With RPBE + transition-state theory with r²SCAN vibrations, we obtain for CaSi (space group Cmcm) (0.2 at.% excess Si) (remark: the same calculation in r2SCAN missed its lab check on diffusion in compounds; a lower path may exist) a Arrhenius activation energy at 300 °C of the net-transport (not tracer) diffusivity of Ca (along b) of 0.89 eV, a log10 of the net-transport (not tracer) diffusivity of Ca in cm²/s at 100 °C (along b) of -17.3, a log10 of the net-transport (not tracer) diffusivity of Ca in cm²/s at 300 °C (along b) of -13.0 and a log10 of the net-transport (not tracer) diffusivity of Ca in cm²/s at 400 °C (along b) of -11.9.
Calculations on CaSi2 (space group R-3m) (stoichiometric crystal) with RPBE + transition-state theory with r²SCAN vibrations (remark: the same calculation in r2SCAN missed its lab check on diffusion in compounds; a lower path may exist) yield a Arrhenius activation energy at 300 °C of the net-transport (not tracer) diffusivity of Ca (along c) of 4.47 eV, a log10 of the net-transport (not tracer) diffusivity of Ca in cm²/s at 100 °C (along c) of -57.6, a log10 of the net-transport (not tracer) diffusivity of Ca in cm²/s at 300 °C (along c) of -36.5 and a log10 of the net-transport (not tracer) diffusivity of Ca in cm²/s at 400 °C (along c) of -30.7.